Simulation summary

PBE+D3(BJ) gives a (101̄0)-oriented δ-AuSn surface (11.3 Å film) (remark: doubtful: it includes the strain energy of another functional's geometry) an E_surf of 1.0 J/m2.
SevenNet-0 (machine-learned potential) gives a (0001)-oriented Hg₃Li surface [P6₃/mmc] (12.0 Å film) an E_surf of 0.2 J/m2.
DFT (PBEsol) predicts that a (112̄0)-oriented NiSnSb₂ surface [R3m] (6.3 Å film) has an E_surf of 0.3 J/m2.
SevenNet-0 (machine-learned potential) gives a (1 0 0)-oriented PbSrNb₂O₆ surface [I4̄2m] (8.6 Å film) an E_surf of 0.7 J/m2.